When an O atom (bonded to 1 In, 1 Ga and 1 Zn at 1.84 to 2.09 Å) in underdense amorphous InGaZnO4 of density 5.24 g/cm³ (sample 7, generated by quenching, no defect introduced) is calculated with LAK on r2SCAN geometries (remark: such values missed their lab check; a learned potential made the glass), the quadrupole coupling C_Q of ¹⁷O is 5.36 MHz.